DFT results

- rutile GeO₂ [P4₂/mnm], Ge vacancy (VGe): DFT (r2SCAN) (remark: the host may rearrange around v_Ge(-1); v_Ge can rearrange into a lower defect) (2-/-) thermodynamic transition level above the valence band edge 0.58 eV
- Pt₂GaSn [P2₁/m], (001) surface, outermost layer Sn, subsurface 2 Pt: DFT (r2SCAN) directionally averaged tensile surface stress 0.5 N/m